Simulation summary

With r2SCANh, we obtain for tetragonal BiCu15CdZn8Ge7S32 in P-4, No. 81 a net spin moment of 0.0 μ_B/atom.

With DFT-r2SCAN, we obtain for a (110)-oriented surface of thortveitite (Sc2Si2O7) in C2/m, No. 12 an electron affinity (semilocal DFT) of 2.96 eV and a depth of the valence band maximum below the vacuum level in semilocal DFT of 7.91 eV.